* HfO2 [Pca21], Lu on Hf's site, charge 0, spin 1/2, about C1 symmetry, nucleus: Hf with 7 O at 2.03 to 2.24 Å, 2.24 Å from the atom with the most spin: PBEsol on HSE06 geometries (remark: a lower, rearranged state exists; the defect's images may have set the spin's place; the electron may be partly the host's own; the isotropic part lacks core polarization) isotropic hyperfine coupling constant of ¹⁷⁷Hf -6.58 MHz, dipolar ¹⁷⁷Hf hyperfine coupling constant T (A∥ = a_iso + 2T) 0.48 MHz